Calculated properties

[PBEsol+DMFT at 600 K with a fixed double counting] YMnFeSi2 (space group I-4m2), double counting: fixed, kelvin: 600: magnetic ions' share of the states at the poorer edge of the gap by DMFT, taken as 0 if there is no gap or a wide band sets it = 0.0 %